Calculated properties

Ag(100) grown on 4H SiC(10-10) was studied in r2SCAN+rVV10, where its shortest distance across equals 2.19 Å and its interface dipole equals -0.847 eV. P-6m2 MoP(10-10) on Fm-3m CdO(100) was studied in r2SCAN+rVV10 (remark: this method failed a lab check: work of separation), where its work of separation equals 1.61 J/m². Within r2SCAN+rVV10 with HSE06 band edges, the MgF2(100)/GaAs(100) interface is found to have a valence offset (film less substrate) of -7.11 eV and a conduction offset (film less substrate) of 1.21 eV. Ga(111) grown on In4Sn3O12(001), lattice match 2 was studied in r2SCAN+rVV10, where its shortest distance across equals 1.88 Å and its interface dipole equals -0.702 eV.